Ga0.625Cu0.375N (No. 186), random solid solution by r2SCAN => formation enthalpy 0.05 eV per atom